Simulation summary

compound & space group & method & ΔH$_f$ [eV/atom] \\
\hline
Ir2Pt2GeSi3 & Pm & SevenNet-0 (machine-learned potential) & -0.7 \\